{"formula": "triclinic Rb2Li2SiO4", "sg": "#2", "xc": "HSE06", "calculated direct band gap [eV]": 5.82, "calculated electronic band gap Eg with SOC included [eV]": 5.73}
{"formula": "monoclinic Zn2Si2AsP3", "sg": "#5", "xc": "AMSET without the carriers' screening of phonons (r²SCAN's bands fitted to HSE06's, with spin-orbit coupling)", "μh (AMSET, 600 K) [cm²/(V s)]": 104, "AMSET-predicted Seebeck coefficient α at nh = 10¹⁹ cm⁻³ and T = 600 K [uV/K]": 392, "AMSET hole mobility along the second-best axis at 600 K [cm²/(V s)]": 95, "1/τ_POP (holes, pure crystal, 600 K) [per ps]": 30.6, "polar optical phonon (POP) fraction of intrinsic hole scattering at 600 K [%]": 90, "AMSET electrical conductivity at 600 K for a hole concentration of 10¹⁹ cm⁻³ [S/cm]": 91}
{"formula": "triclinic Ca4ReN4", "sg": "#2", "xc": "r²SCAN", "calculated direct band gap [eV]": 0.31}
{"formula": "rock-salt InP", "xc": "isotropic Eliashberg theory in r²SCAN", "Tc from the isotropic Eliashberg equations using r2SCAN with any SOC correction applied [K]": 11.7}
{"formula": "orthorhombic ZnAlON", "sg": "#29", "xc": "at 0 K, r²SCAN+rVV10", "largest component of the clamped Pockels tensor [pm/V]": 1.87, "largest product of refractive index cubed and clamped Pockels coefficient [pm/V]": 15.8, "clamped (n³r/ε)_max with ε along the field [pm/V]": 1.61}
{"formula": "CuZn2InSe4", "sg": "I-42m", "xc": "Boltzmann equation in r²SCAN", "Wigner coherence term as a fraction of the total lattice thermal conductivity at room temperature (r2SCAN, Boltzmann transport) [%]": 1.75, "lattice thermal conductivity anisotropy ratio κ_max/κ_min at room temperature (BTE, r2SCAN)": 1.00, "minimum principal component of κph(300 K) from the BTE at the r²SCAN level [W m⁻¹ K⁻¹]": 8.21, "average frequency-normalised phonon linewidth at room temperature (Boltzmann transport, r2SCAN) [%]": 1.82, "lattice thermal conductivity (κxx + κyy + κzz)/3 at room temperature (r2SCAN, BTE) [W m⁻¹ K⁻¹]": 8.23, "r2SCAN orientationally averaged lattice thermal conductivity κ_lat for 20 nm grains at room temperature [W m⁻¹ K⁻¹]": 1.98}
{"formula": "monoclinic Li5YS4", "sg": "#10", "case": "(001)-oriented surface", "xc": "r²SCAN", "ionization potential [eV]": 4.6}
{"formula": "ruarsite (RuAsS)", "sg": "#14", "xc": "r²SCAN", "formation energy [eV/atom]": -0.6}
{"formula": "orthorhombic Nd3FeO6", "sg": "#36", "xc": "r²SCAN", "remark": "4f moments left out", "maximum local magnetic moment [μB]": 3.63, "μ_0M_s [T]": 0.39, "ferromagnetic stabilization energy relative to the lowest competing magnetic order [meV per magnetic atom]": 1}
{"formula": "LaPd5", "sg": "P6/mmm", "case": "spin-orbit: if heavy", "xc": "r²SCAN", "r2SCAN resistivity of a square wire of width 8 nm at room temperature, including any spin-orbit correction [micro-ohm cm]": 50.4}
{"formula": "YAl3O6", "sg": "C2/c", "xc": "r²SCAN", "lattice thermal conductivity along the a axis at room temperature from the Boltzmann transport equation with r2SCAN [W m⁻¹ K⁻¹]": 7.67, "κph(300 K) parallel to b from the Peierls–Boltzmann equation at the r²SCAN level [W m⁻¹ K⁻¹]": 7.39, "κL along c at room temperature (r2SCAN-BTE) [W m⁻¹ K⁻¹]": 9.63, "r2SCAN BTE mean free path Λ50 at 50% thermal conductivity accumulation at room temperature [nm]": 37.2, "isotopically pure average lattice thermal conductivity at room temperature (r2SCAN, BTE) [W m⁻¹ K⁻¹]": 8.31, "four-phonon contribution to the total scattering rate of heat-carrying phonons at room temperature (BTE, r2SCAN) [%]": 3.9}
{"formula": "tetragonal LiZr2Rh3", "sg": "#123", "xc": "r²SCAN", "bulk modulus B [GPa]": 144}
{"formula": "monoclinic CuNbO3", "sg": "#12", "xc": "Boltzmann equation in the hybrid HSE06", "coherence (tunnelling) conductivity normalised to total κL at room temperature (HSE06 + BTE) [%]": 17.84, "κph anisotropy ratio (max/min, 300 K, HSE06-BTE)": 2.53, "phonon thermal conductivity κph in the direction where it is lowest, from the Boltzmann equation with HSE06 at room temperature [W m⁻¹ K⁻¹]": 1.68, "mean ratio of phonon linewidth to phonon frequency at room temperature from the Boltzmann equation with HSE06 force constants [%]": 4.02, "Tr(κph)/3 at room temperature at the HSE06 level [W m⁻¹ K⁻¹]": 2.66}
{"formula": "trigonal Ba3CdTa2O9", "sg": "#164", "xc": "r²SCANh", "optical dielectric constant": 4.20, "lowest zone-center optical phonon frequency [cm⁻¹]": 79, "highest optical phonon frequency for q → 0 including the nonanalytic term [cm⁻¹]": 849}
{"formula": "TiCu5", "sg": "F-43m", "case": "(210) surface", "xc": "r²SCAN", "surface energy σ [J/m2]": 1.8}
{"formula": "monoclinic Ti8N2H", "sg": "#12", "xc": "r²SCAN", "formation energy [eV/atom]": -0.8}
{"formula": "cubic Mn3GaC", "sg": "#221", "xc": "r²SCAN", "shear modulus of elasticity [GPa]": 69, "Young's modulus (Y) [GPa]": 173}
{"formula": "orthorhombic KBa3Bi4O12", "sg": "#25", "xc": "r²SCAN+rVV10", "plasma frequency ωp along a [eV]": 3.55, "plasma frequency along the b axis [eV]": 3.83, "plasma frequency along the c axis [eV]": 3.75, "plasma frequency maximized over polarization directions [eV]": 3.83}
{"formula": "tetragonal Ba3Ti2O7", "sg": "#139", "xc": "HSE06", "calculated band-gap energy [eV]": 3.4}
{"formula": "monoclinic CsAsTe2", "sg": "#14", "case": "(100)-oriented surface", "xc": "r²SCAN+rVV10", "ionization potential [eV]": 4.2}
{"formula": "ErO(OH)", "sg": "P21/m", "xc": "r²SCAN+rVV10", "bulk modulus B [GPa]": 131}
{"formula": "tetragonal Tb4Se5", "sg": "#87", "xc": "r²SCAN with the coupling to phonons", "linear specific heat coefficient at the r2SCAN level [mJ/(mol K²)]": 9.70}
{"formula": "tetragonal LiCuIn2Te4", "sg": "#82", "xc": "phonons at Γ and the response to a field (r²SCAN)", "total (electronic + ionic) dielectric constant passed to AMSET": 11.2, "effective polar phonon energy [meV]": 20}
{"formula": "C15 TiCr2", "case": "(331)-oriented surface, no spin", "xc": "r²SCAN", "vacuum work function [eV]": 3.8}